When GeNiPtSi [P2<sub>1</sub>/m] is calculated with DFT-r2SCAN, the E<sub>form</sub> is -0.49 eV per atom. We ran DFT-r2SCAN on C<sub>2</sub>IrLa [P4<sub>1</sub>] and found that its volume is 15.2 A^3/atom. When the (1 1 0) face of zinc indium sulfide (ZnIn<sub>2</sub>S<sub>4</sub>) [I-4] is calculated with the study of adsorption in HSE06+D4 (starting from r2SCAN+rVV10's structures), the HSE06-D4 E<sub>ad</sub> of H is 0.45 eV. We ran DFT-r2SCAN on FeMn<sub>3</sub>N<sub>6</sub>Ta<sub>2</sub> [P2<sub>1</sub>] and found that its maximum magnetic moment on an individual atom is 3.69 μB, its saturation magnetization is 0.00 T and its energy of the lowest non-ferromagnetic order relative to the ferromagnetic state is -260 meV per magnetic atom.